Calculated properties

GGA-PBEsol gives Pt<sub>7</sub>Ag<sub>6</sub>(10-11) [R-3m] (4.5 Å film) a surface energy of 1.59 J/m².

GGA-PBEsol gives the (100) surface of CsGdTe4 [P4/nbm] (6.8 Å film) a surface energy of 0.40 J/m².

HSE06 gives the (10-10) surface of YGa3Al2 [P-3m1] (7.8 Å film) (remark: doubtful: it includes the strain energy of another functional's geometry) a surface energy of 0.96 J/m².

GGA-PBEsol predicts that scheelite-type SrZnF<sub>4</sub>(001) (11.6 Å film) has a surface energy of 0.45 J/m².

PET-OMat-S (machine-learned potential) predicts that AuO(110) [I4<sub>1</sub>/a] (4.8 Å film) has a surface energy of 0.58 J/m².

r²SCAN+rVV10 gives the (11-20) surface of La2CoAlO6 [R-3] (10.7 Å film) a surface energy of 1.84 J/m².

LDA predicts that LaPt<sub>2</sub>Ga(11-20) [P6<sub>3</sub>/mmc] (10.9 Å film) (remark: doubtful: it includes the strain energy of another functional's geometry) has a surface energy of 1.38 J/m².

r²SCAN+SOC gives ZrNb<sub>2</sub>N(101) [P4/nmm] (9.4 Å film) (remark: doubtful: it includes the strain energy of another functional's geometry) a surface energy of 2.46 J/m².